Q: What does r²SCAN+rVV10//rev-vdW-DF2 give for the reaction Al(acac)(CH3)2* → Al(CH3)2* + acac* on Rh(111) (acac: acetylacetonate) (remark: this method puts whole depositions too far uphill; a bond is so stretched that an adsorbate may be little more than its pieces; the slab's lower magnetic state isn't used)?
A: The reaction energy (each species adsorbed separately) is 0.92 eV.

Task: estimate the transition-state theory on optB88-vdW//r²SCAN+rVV10 result for the reaction [C11H19O2]* + Mo(CO)6 → [C11H19O2]Mo(CO)5* + CO at a full inhibitor layer of 2,2,6,6-tetramethyl-3,5-heptanedione (enol) (bound by Hthd + OH* → C11H19O2* + H2O; 1.8 per nm²), less one molecule per cell, on amorphous Al$_{2}$O$_{3}$ film surface with an areal OH density of 7.2/nm² (1.11 nm² surface unit cell, gas-phase pressure of 10 Pa) (remark: not checked against measurements; one patch of a glass that a learned potential made; the slab has a lower form; with estimated vibrations).
Answer: log10 of the net rate per site in s⁻¹, ignoring competing reactions (150 °C) -12.7, log10 of the net rate per site in s⁻¹, ignoring competing reactions (250 °C) -10.4 and log10 of the net rate per site in s⁻¹, ignoring competing reactions (350 °C) -8.9

Task: estimate the B3LYP-D4/C-PCM result for the GeO$_{2}$ model cluster Ge(OH)$_{2}$F-OGe(OH)$_{3}$ at the second transition state of its germanium–oxygen bond scission by H$_{3}$PO$_{4}$ in aqueous medium (3 further explicit waters, etchant at 1 mol/L, associative path; at this point: H transfer).
Answer: Ge-O distance (bond to the leaving group) 1.983 Å and magnitude of the imaginary frequency 713 cm-1

Q: What does BEEF-vdW on rescaled rev-vdW-DF2 geometries give for Mg-doped Nb(110) (one substitutional dopant, site 2.2 Å below the surface) (remark: the same calculation in rev-vdW-DF2 missed its lab check on pure metals)?
A: The substitution energy (Mg taken from solid Mg, Nb returned to solid Nb) is 1.08 eV and the segregation energy (from the like site 4.6 Å deep, negative if this site is favored) is 0.28 eV.